First-principles data

3C-SiC (F-43m), interstitial As, with the pure elements as reservoirs
functional: DFT-HSE06
remark: a lower state may be missing; an unsure finite-size correction; the guest may have taken a host atom's site; not checked against measurements
defect formation energy at the valence band maximum (q = +5): 4.11 eV